DFT results

According to HSE06 hybrid DFT, DyPm2Li3S6 in C2/m, monoclinic (remark: 4f levels left out) has a theoretical direct gap E_g^dir of 3.19 eV. At the r2SCAN meta-GGA level, Sn6Fe6Sc in P6/mmm, hexagonal shows a L* (CIELAB colour) of 77, a CIELAB a* (+ red, − green) of 2, a b* (CIELAB color) of 2 and a C* value in CIELAB color space of 3. At the r2SCAN meta-GGA level, CdTl2Cl2F2 in I4/mmm, tetragonal shows an in-plane electron effective mass m*_ab of 0.86 m0 and an electron effective mass along c of 0.25 m0. At the r2SCAN+rVV10 shifted to the HSE06 gap level, C18H17ClO2S in P-1 shows a n(0) of 1.81, an ε_inf of 3.29, a n(589 nm) of 1.87, a zero-frequency electronic birefringence Δn(0) of 0.263, a birefringence Δn at 589 nm of 0.299 and an Abbe value of 20. According to r2SCAN meta-GGA, kesterite-type CZTS has a Bader volume averaged over Cu sites of 13.9 Å3, a Bader volume averaged over Zn sites of 13.1 Å3, a Bader volume averaged over Sn sites of 18.6 Å3 and a Bader volume averaged over S sites of 24.8 Å3. At the r2SCAN shifted to the HSE06 gap level, La2CuP2O in C2/m shows a n(0) of 3.60, an ε_inf of 13.0, a n(589 nm) of 3.29, a zero-frequency electronic birefringence Δn(0) of 0.753, a birefringence Δn at 589 nm of 0.622 and an energy at which direct absorption first reaches 1 per micrometre of 0.49 eV. At the r2SCAN meta-GGA level, the 155Gd Mössbauer spectrum of BaGdO3 in Imma shows a Gd Mössbauer isomer shift with respect to a source in SmPd3 of 0.10 mm/s, an e²qQ for Gd of -1.66 mm/s, an EFG tensor eigenvalue V_zz for Gd of -3.77 ×10²¹ V/m² and an asymmetry parameter η of the Gd EFG tensor of 0.36. At the r2SCAN+rVV10 level, AuSb2Xe2F12 in P-1, triclinic shows a shear modulus of 8.9 GPa, an E of 22.7 GPa, a negative ratio of transverse to axial strain of 0.27, a crystallographic density D_x of 5.17 g/cm^3, a bulk modulus of 16.3 GPa and an elastic anisotropy (universal index) of 1.6.